Calculated properties

PBE+D4 run on CsRbGa2S4 (C2) finished: electron effective mass = 0.32 m₀
DFT (PBEsol) run on ZrHfGe2Si2N8 (Pm, No. 6) finished: electron effective mass = 0.39 m₀
DFT (r2SCAN) run on InGaS2 (indium gallium sulfide) (Pmn21, No. 31) (remark: doubtful: it relaxed to a cell whose proportions differ from the given one's by over 8%) finished: electron effective mass = 0.53 m₀
DFT (LDA) run on W2Se3Te (Pmn21, No. 31) (remark: doubtful) finished: electron effective mass = 0.60 m₀
DFT (PBE) run on Sb4S3Te3 (C2/m, No. 12) (remark: doubtful: the gap is so narrow that the bands may be inverted) finished: electron effective mass = 0.14 m₀
DFT (PBEsol) run on Cs3P2Br9 (P-3m1, No. 164) (remark: doubtful) finished: electron effective mass = 0.34 m₀
DFT (PBEsol) run on AgRbCsSbCl6 (F-43m, No. 216) finished: electron effective mass = 0.35 m₀
RPBE run on Al4As3P (P-43m, No. 215) finished: electron effective mass = 0.32 m₀
DFT (LDA) run on β-MgCl2 (P-3m1) finished: electron effective mass = 0.36 m₀
AM05 run on TiZrCaPbO6 (I-4, No. 82) (remark: doubtful) finished: electron effective mass = 0.97 m₀
PBE+D3 run on Sb4S3Se3 (P2/m, No. 10), sheet, 3 monolayers (remark: doubtful: the gap is so narrow that the bands may be inverted) finished: electron effective mass = 0.14 m₀
DFT (LDA) run on Al2GaInZn2O8 (C2/m, No. 12) finished: electron effective mass = 0.28 m₀
GLLB-SC run on Bi3SbSe2Te4 (Pm) finished: electron effective mass = 0.11 m₀
DFT (PBEsol) run on Mg3Cd2Zn3S8 (magnesium cadmium zinc sulfide) (Cmm2, No. 35) finished: electron effective mass = 0.19 m₀
optB88-vdW run on Ga2Al5PAs6 (Cm) finished: electron effective mass = 0.09 m₀
DFT (r2SCAN) run on Ge4SnSiN8 (Pm) finished: electron effective mass = 0.27 m₀
DFT (LDA) run on orthorhombic GeS (Pnma), sheet, 2 layers (remark: doubtful) finished: electron effective mass = 0.27 m₀
LAK run on Mg2ZnCd3O6 (Cm) finished: electron effective mass = 0.23 m₀
DFT (PBE) run on Nb2BiTaLi4O12 (R3, No. 146) finished: electron effective mass = 2.31 m₀
DFT (PBEsol) run on InSc3O6 (indium scandium oxide) (R3, No. 146) finished: electron effective mass = 0.58 m₀
DFT (LDA) run on Mg2TiSn3O10 (Cm) finished: electron effective mass = 0.46 m₀
DFT (LDA) run on Sn2PbGe5Te2Se6 (Cm) finished: electron effective mass = 0.27 m₀
DFT (PBE) run on GaLiAsI (R3m, No. 160) finished: electron effective mass = 0.07 m₀
PW91 run on WMo3Te6S2 (Pm) finished: electron effective mass = 0.62 m₀